Simulation summary

formula	system	functional	remark	result
non-crystalline Si₃N₄ with 4.3 surface NH₂ and 4.3 surface NH per square nanometer	reaction RuCpEt(CO)2 → Ru(C5H5)Et(CO)* + CO (RuCpEt(CO)2 = dicarbonyl(cyclopentadienyl)(ethyl)ruthenium) at a full inhibitor layer of acetic acid (bound by AcOH + NH2* → C2H3O2* + NH3; 4.3 per nm²), less one molecule per cell,, A = 1.16 nm², P = 10 Pa	transition-state theory on HSE06-D3(BJ)//r²SCAN+rVV10	not checked against measurements; an unconfirmed saddle; its edge-sharing tetrahedra may be unusually reactive; one patch of a glass that a learned potential made; the slab has a lower form; with estimated vibrations	log k (base 10, k in s⁻¹) for the surface reaction from the adsorbed state at 250 °C -9.8
Ge	Gd on a lattice site	DD-RSH-CAM	an unsure finite-size correction; not converged with the cell's size; spin-orbit coupling matters here, and is left out; may be too deep; a charge may not be stable; a less sure level; this method missed its lab check; 4f levels left out	trap level E_t − E_v (+1/0) 0.00 eV; trap depth E_c − E_t (+1/0) 0.71 eV